First-principles data

Q: What does r2SCAN+rVV10 give for TlGeVTe₃ [P2₁/m]?
A: The per-atom electron population of the occupied V(3d) states is 3.8, the band center ε_3d − E_F of occupied V states is -1.80 eV, the per-atom electron population of the occupied Te(5s) states is 1.8, the band center ε_5s − E_F of occupied Te states is -11.45 eV, the per-atom electron population of the occupied Te(5p) states is 4.3 and the band center ε_5p − E_F of occupied Te states is -2.95 eV.

Task: estimate the r2SCAN+rVV10 result for C₄H₁₀N₈O₈ [P2₁/c].
Answer: per-atom electron population of the occupied N(2p) states 2.6 and occupied N 2p band center relative to the valence band maximum -5.94 eV

Task: estimate the r2SCAN+U result for CoPO₄ [Pca2₁].
Answer: per-atom electron population of the occupied Co(3d) states 6.8, occupied Co 3d band center relative to the valence band maximum -4.30 eV, per-atom electron population of the occupied P(3p) states 1.0, occupied P 3p band center relative to the valence band maximum -5.01 eV, per-atom electron population of the occupied O(2p) states 5.1 and occupied O 2p band center relative to the valence band maximum -2.82 eV

Q: What does r2SCAN+rVV10 give for MnCrS4 [P2/m]?
A: The per-atom electron population of the occupied Mn(3d) states is 5.3, the band center ε_3d − E_F of occupied Mn states is -3.42 eV, the per-atom electron population of the occupied Cr(3d) states is 4.8, the band center ε_3d − E_F of occupied Cr states is -2.30 eV, the per-atom electron population of the occupied S(3p) states is 4.5 and the band center ε_3p − E_F of occupied S states is -3.04 eV.

Task: estimate the r2SCAN+rVV10 result for C₁₂H₁₂Cl₂N₂O₃ [P1̄].
Answer: per-atom electron population of the occupied N(2p) states 3.2, occupied N 2p band center relative to the valence band maximum -5.64 eV, per-atom electron population of the occupied Cl(3p) states 5.1 and occupied Cl 3p band center relative to the valence band maximum -3.07 eV

Task: estimate the r2SCAN result for BaB₄O₇ [Pmn2₁].
Answer: per-atom electron population of the occupied Ba(5p) states 5.9, occupied Ba 5p band center relative to the valence band maximum -9.76 eV, per-atom electron population of the occupied B(2p) states 1.1, occupied B 2p band center relative to the valence band maximum -5.82 eV, per-atom electron population of the occupied O(2p) states 5.0 and occupied O 2p band center relative to the valence band maximum -3.30 eV

Task: estimate the r2SCAN+rVV10 result for NpOCl2 [Immm].
Answer: per-atom electron population of the occupied Cl(3p) states 5.3 and occupied Cl 3p band center relative to the valence band maximum -3.12 eV

Q: What does r2SCAN+rVV10 give for Ba₂AgAlS₄ [P2₁/c]?
A: The per-atom electron population of the occupied Ag(4d) states is 9.9, the occupied Ag 4d band center relative to the valence band maximum is -3.04 eV, the per-atom electron population of the occupied Ba(5p) states is 6.0, the occupied Ba 5p band center relative to the valence band maximum is -12.05 eV, the per-atom electron population of the occupied Al(3p) states is 1.7 and the per-atom electron population of the occupied S(3p) states is 5.2.